DFT-PBEsol predicts that the band of the O-H stretch of OH bonded to three Mo (one mode per cell) at the reacting site after the step H2O → OH* + H* (H2O dissociates at a bond to H) on bare (110)-oriented Mo (simulation cell of 1.1 nm²) (remark: such values missed their lab check in r2SCAN+rVV10; the product may have lower forms) has a harmonic wavenumber of 3632 cm-1.
DFT-HSE06 gives Nb on W's site next to interstitial H in 2H-WS2 (space group P63/mmc) (2H polytype, at the measured lattice, charge 0, C2v symmetry, local vibrational mode: the 2nd highest of 5) a harmonic wavenumber of 1602 cm-1.
RPBE at r2SCAN's lattice gives the vacancy–boron complex (V(Si)–B(Ge)) in zincblende SiGe (an ordered alloy, charge +1, C3v symmetry, local vibrational mode: the 3rd highest of 4, in a phonon gap) (remark: its lab check passed, but had no case like this) a harmonic wavenumber (64-site cell, one k-point) of 280 cm-1.
PBEsol at r2SCAN's lattice gives the lithium–gallium complex (Li(i)–Ga(As)) in zincblende gallium arsenide (charge -1, C3v symmetry, local vibrational mode: the 3rd highest of 3, mostly of atoms other than the defect's Li) (remark: may lie within the host's longitudinal optical band) a harmonic wavenumber (64-site cell, one k-point) of 293 cm-1.
HSE06 at r2SCAN's lattice predicts that a vanadium-for-silicon substitution complexed with a magnesium-for-silicon substitution in 4H-silicon carbide (4H polytype, charge +1, Cs symmetry, local vibrational mode: the highest of 4, mostly of atoms other than the defect's Mg, in a phonon gap) (remark: its lab check passed, but had no case like this) has a harmonic wavenumber of 664 cm-1.
DFT-r2SCAN predicts that the silicon–lanthanum complex (Si(Hf)–La(Zr)) in HZO (HfZrO4) (space group Pc) (polar orthorhombic phase, Hf and Zr in alternate (001) planes, charge -1, C1 symmetry, local vibrational mode: the 3rd highest of 3) (remark: its lab check passed, but had no case like this; may lie within the host's longitudinal optical band) has a harmonic wavenumber of 804 cm-1 and a harmonic wavenumber (³⁰Si in place of ²⁸Si at the defect's Si) of 800 cm-1.
r2SCAN+rVV10 predicts that a gain peak (mostly the C-H stretch of CH bonded to two C and Ru; the lower in wavenumber of 2 such) in the infrared difference spectrum (after less before, reacting groups only, field normal to the surface, 20 cm-1 line width) of the step Ru(EtCp)2 → C14H17Ru* + H* (Ru(EtCp)2 dissociates at a C-H bond of an ethyl's CH3) on Ir(111), with a quarter layer of O in fcc hollows (2×2) (1.0 nm² cell) (remark: such values missed their lab check in r2SCAN+rVV10; the product may have lower forms) has a harmonic wavenumber of 3145 cm-1.
DFT-PBEsol gives the band of the bend of CH bonded to two C and Hf (mixed with the C-C stretch of CH bonded to two C and Hf; the 3rd highest in wavenumber of 6 such; 4 modes per cell) at the reacting site before the step O-Hf(C5H5)2Cl* + H2O → O-Hf(C5H5)2(OH)* + HCl (earlier: HfCp2Cl2 binds at O-H and loses Cl as HCl) on α-cristobalite SiO2(101) with 4.9 single silanols per nm² (1.6 nm² cell) (remark: such values missed their lab check in r2SCAN+rVV10) a harmonic wavenumber (intensity-weighted mean) of 1050 cm-1.
DFT-PBEsol predicts that the band of the antisymmetric W-C stretch of C bonded to O and three W (mixed with the skeletal bend at C bonded to O and three W; the lower in wavenumber of 2 such; one mode per cell) at the reacting site after the step Mo(CO)6 → Mo(CO)5* + CO* on bare W(110) (1.1 nm² cell) (remark: such values missed their lab check in r2SCAN+rVV10; the product may have lower forms) has a harmonic wavenumber of 347 cm-1.
rev-vdW-DF2 predicts that the band of the Si-O stretch of O bonded to Hf and Si (mixed with the antisymmetric Hf-O stretch of O bonded to Hf and Si; the lower in wavenumber of 2 such; one mode per cell) at the reacting site after the step O-H* + O-HfCl3* → (O)2HfCl2* + HCl (earlier: HfCl4 binds at O-H and loses Cl as HCl) on silicon (100)-(2×1) surface with one OH group and one hydrogen atom per dimer and the groups lined up on one side of the row (simulation cell of 1.2 nm²) (remark: the product may have lower forms) has a harmonic wavenumber of 794 cm-1.
r2SCAN+rVV10 gives the band of the symmetric Mo-O stretch of O bonded to Mo (one mode per cell) at the reacting site after the step O-H* + MoO2Cl2 → O-MoO2Cl* + HCl on AlN(10-10) with all Al on-top sites singly occupied by OH and all N on-top sites by H (simulation cell of 0.9 nm²) (remark: the product may have lower forms) a harmonic wavenumber of 1009 cm-1 and a harmonic wavenumber with D in place of H of 1008 cm-1.
DFT-PBEsol predicts that the band of the C-C stretch of CH3 bonded to C (2 modes per cell) at the reacting site after the step ZnEt* → Zn* + Et* (earlier: ZnEt2 dissociates at its bond to Et) on bare Ru(0001) (1.0 nm² cell) (remark: such values missed their lab check in r2SCAN+rVV10; the product may have lower forms) has a harmonic wavenumber (intensity-weighted mean) of 970 cm-1.
DFT-PBEsol predicts that the band of the wag of H bonded to B and Ge (mixed with the rock of BH2 bonded to two Ge; twist of BH2 bonded to two Ge; one mode per cell) at the reacting site after the step B2H6(g) → BH3* + BH3(g) (at the two atoms of one dimer (bare Ge and bare Ge)) on otherwise hydrogen-saturated 2×1 germanium (001) surface (simulation cell of 2.6 nm²) (remark: the product may have lower forms) has a harmonic wavenumber of 350 cm-1.
HSE06 at r2SCAN's lattice predicts that Fe on Ga's site next to interstitial Be in wurtzite GaN (space group P63mc) (charge 0, Cs symmetry, local vibrational mode: the highest of 4 found about its light atoms) has a harmonic wavenumber of 1004 cm-1.
RPBE at r2SCAN's lattice gives the vacancy–aluminum complex (V(Zn)–Al(Zn)) in zincblende zinc sulfide (space group F-43m) (charge -1, Cs symmetry, local vibrational mode: the highest of 5 found about its light atoms, mainly a stretch of S-Al) (remark: the defect has a further local mode, which wasn't calculated) a harmonic wavenumber (64-site cell, one k-point) of 475 cm-1.
r2SCAN+rVV10 gives the band of the Ru-C stretch of CH bonded to two C and Ru (mixed with the skeletal bend at CH bonded to two C and Ru; one mode per cell) at the reacting site after the step Ru(chd)(CO)3 → Ru(chd)(CO)2* + CO (chd = 1,3-cyclohexadiene) on β-Si3N4(0001) with 6.0 NH2/nm² and 6.0 NH/nm² (simulation cell of 1.5 nm²) (remark: such values missed their lab check in r2SCAN+rVV10; the product may have lower forms) a harmonic wavenumber of 445 cm-1 and a harmonic wavenumber with D in place of H of 404 cm-1.
PBEsol at r2SCAN's lattice predicts that the sodium–silver complex (Na(Cd)–Ag(Cd)) in zincblende cadmium telluride (charge 0, Cs symmetry, local vibrational mode: the 3rd highest of 4 found about its light atoms) (remark: may lie within the host's longitudinal optical band) has a harmonic wavenumber (64-site cell, one k-point) of 159 cm-1.
r2SCAN+rVV10 gives the band of the Mo-Cl stretch of Cl bonded to Mo (mixed with the In-O stretch of OH bonded to Ga and In; one mode per cell) at the reacting site before the step O-MoO2Cl* + H2O → O-MoO2(OH)* + HCl (earlier: MoO2Cl2 binds at O-H and loses Cl as HCl) on amorphous InGaZnO4 with 6.9 OH per nm² (1.2 nm² cell) (remark: such values missed their lab check in r2SCAN+rVV10; one small patch, and a learned potential made the glass; less sure, as it couples to atoms that were held) a harmonic wavenumber of 398 cm-1 and a harmonic wavenumber with D in place of H of 391 cm-1.
DFT-PBEsol gives the band of the antisymmetric Hf-N stretch of N bonded to two C and Hf (mixed with the rock of CH3 bonded to N; one mode per cell) at the reacting site after the step O-H* + Hf(NMe2)4 → O-Hf(NMe2)3* + HNMe2 on (111) surface of MgO, hydroxylated with 13.1 bridging OH per nm² (simulation cell of 0.9 nm²) (remark: such values missed their lab check in r2SCAN+rVV10; the product may have lower forms) a harmonic wavenumber of 475 cm-1.
DFT-PBEsol gives the band of the O-H stretch of hydrogen-bonded OH bonded to two Al (the lower in wavenumber of 2 such; one mode per cell) at the reacting site after the step O-SiMe3* + AlMe3 → O-AlMe2* + SiMe4 (earlier: SiMe3(NMe2) binds at O-H and loses NMe2 as HNMe2) on hydroxylated α-Al2O3(0001) surface with 15.3 bridging OH groups per nm² (simulation cell of 1.4 nm²) (remark: such values missed their lab check in r2SCAN+rVV10; the product may have lower forms) a harmonic wavenumber of 3398 cm-1.
rev-vdW-DF2 gives the band of the bend of OH bonded to three Hf (the higher in wavenumber of 2 such; one mode per cell) at the reacting site after the step N-H* + HfCl4 → N-HfCl3* + HCl on aminated monoclinic HfO2(001) with 3.8 bridging NH2 and 3.8 bridging OH per nm² (simulation cell of 1.1 nm²) (remark: such values missed their lab check in r2SCAN+rVV10; the product may have lower forms) a harmonic wavenumber of 985 cm-1.
RPBE at r2SCAN's lattice predicts that the silicon–calcium complex (Si(Ga)–Ca(Ga)) in monoclinic gallium oxide (charge 0, at a 6-fold site of Ga and a 4-fold site of Ga, C1 symmetry, local vibrational mode: the 2nd highest of 4) (remark: its lab check passed, but had no case like this) has a harmonic wavenumber of 887 cm-1.
PBEsol at r2SCAN's lattice predicts that the hydrogen–nitrogen complex (H(i)–N(O)) in alpha-quartz germanium dioxide (space group P3121) (charge +1, C1 symmetry, local vibrational mode: the 2nd highest of 3, a bend or wag of H across its bond to N) has a harmonic wavenumber of 1152 cm-1.
r2SCAN+rVV10 gives the band of the Zn-O stretch of OH2 bonded to Zn (mixed with the antisymmetric Zn-O stretch of OH bonded to three Zn; 4 modes per cell) on hydroxylated w-ZnO(10-10) with terminal OH, bridging OH and H2O coverages of 3.0, 3.0 and 3.0 nm⁻² respectively (simulation cell of 1.3 nm²) (remark: such values missed their lab check in r2SCAN+rVV10) a harmonic wavenumber (intensity-weighted mean) of 390 cm-1 and a harmonic wavenumber with D in place of H of 381 cm-1.
rev-vdW-DF2 predicts that the band of the antisymmetric N-C stretch of CH3 bonded to N (one mode per cell) at the reacting site after the step SiMe3(NMe2) → SiMe3* + NMe2* on bare InAs(110) (1.6 nm² cell) (remark: the product may have lower forms) has a harmonic wavenumber of 1166 cm-1.
DFT-r2SCAN predicts that the silicon–gallium complex (Si(In)–Ga(In)) in bixbyite indium oxide (charge +1, C1 symmetry, local vibrational mode: the 2nd highest of 4 found about its light atoms, mainly a stretch of O-Si) (remark: its lab check passed, but had no case like this) has a harmonic wavenumber of 761 cm-1 and a harmonic wavenumber (³⁰Si in place of ²⁸Si at the defect's Si) of 753 cm-1.
r2SCAN+rVV10 gives the band of the rock of CH3 bonded to Al and Rh (the higher in wavenumber of 2 such; one mode per cell) at the reacting site after the step AlMe3 → AlMe2* + Me* on bare (111)-oriented Rh (simulation cell of 1.0 nm²) (remark: such values missed their lab check in r2SCAN+rVV10; the product may have lower forms) a harmonic wavenumber of 718 cm-1 and a harmonic wavenumber with D in place of H of 542 cm-1.
HSE06 at r2SCAN's lattice gives a silicon-for-yttrium substitution (Si(Y)) in cubic yttrium oxide (charge +2, C1 but nearly C2 symmetry, local vibrational mode: the 3rd highest of 4) (remark: its lab check passed, but had no case like this) a harmonic wavenumber of 770 cm-1.
HSE06 at r2SCAN's lattice predicts that a nitrogen-for-tellurium substitution (N(Te)) in zinc telluride (ZnTe) (space group F-43m) (charge -1, Td symmetry, local vibrational mode: the 2nd highest of 2, mostly of atoms other than the defect's N) has a harmonic wavenumber (64-site cell, one k-point) of 236 cm-1.
RPBE at r2SCAN's lattice gives the hydrogen–oxygen complex (H(i)–O(As)) in zincblende aluminum arsenide (charge +2, Cs symmetry, local vibrational mode: the 3rd highest of 7, a bend or wag of H across its bond to O) a harmonic wavenumber (64-site cell, one k-point) of 571 cm-1.